| formula | space group | system | method | remark | result | experiment |
|---|---|---|---|---|---|---|
| tetragonal LaOSbZn | P4/nmm, #129 | (102) face | r2SCAN+rVV10 | - | surface energy γ 0.71 J/m^2 | - |
| tetragonal GeN31Sc33 | P4mm, #99 | - | r2SCAN meta-GGA | - | ΔHf -2.07 eV per atom | - |
| tetragonal Mo2TaW2 | P4/nmm, #129 | (112) face | r2SCAN meta-GGA | - | vacuum work function 4.13 eV | - |
| rhombohedral N13Nb14Pt2 | R-3m, #166 | - | r2SCAN meta-GGA | - | ΔHf -1.23 eV per atom | - |
| orthorhombic Mn2P | Pnma, #62 | - | r2SCAN meta-GGA | the magnetic order is undecided | maximum local magnetic moment 3.14 Bohr magnetons; saturation magnetic polarisation Js 1.65 T; absolute spin polarisation at the Fermi level 45 %; energy change from FM to the most stable non-FM ordering 4 meV per magnetic atom | Mn2P (hexagonal, P-62m): ordered moment 0.02 μB (for Mn, 4.2 K, Mn I site) |
| AlNbCl8 | C2/c | - | r2SCAN+rVV10 | - | volume per atom 24.2 Å^3/atom | - |
| Zr8Ru2N5 | P4/mmm | - | r2SCAN meta-GGA | - | incompressibility 217 GPa | - |
| Mg2FeIr5B2 | P4/mbm | (110) surface | r2SCAN meta-GGA | - | surface energy γ 2.24 J/m^2 | - |
| orthorhombic CdLi2Se4Si | Pna21, #33 | Ag at the Cd position (Ag(Cd)) | r2SCAN, against HSE06's band edges | - | deepest defect level measured from the nearest band edge 1.11 eV; EA − EV of the dopant 1.11 eV | - |
| rhombohedral AlGaS2 | R3m, #160 | - | r2SCAN+rVV10 | - | magnetic moment 0.00 μB/atom | - |
| rhombohedral C6Hf5O2Ta2 | R-3m, #166 | (0001) face | r2SCAN meta-GGA | - | surface energy γ 0.11 J/m^2 | - |
| Pd9Au2Hg2InSb2 | Amm2 | (001) surface | r2SCAN meta-GGA | - | surface energy γ 0.78 J/m^2 | - |